DFT results

Crystal  Case  Theory  Remark  Quadrupole coupling C_Q of ¹⁷O [MHz]  Field-gradient asymmetry η
melt-quenched amorphous InGaZnO4 (quench rate 270 K/ps)  O atom (bonded to 3 In and 1 Zn; 3.12 Å from the defect) at interstitial H (charge -1; as a hydroxyl; nearest metals Zn at 2.6 Å, In at 2.7 Å, In at 2.7 Å, In at 2.7 Å and In at 2.9 Å)  r2SCAN  such values missed their lab check; a learned potential made the glass; it may ionize in a larger cell; metals trap two of the electrons, and in HSE06 such forms are almost never as stable as charge +1  -2.36  0.68